Calculated properties

r2SCAN predicts that Ca8Al3 [P-1] has a volume of 32.1 Å³/atom.
r2SCAN gives Eu₂Au₃Al₄Si₂ [Cmmm] a volume of 19.9 Å³/atom.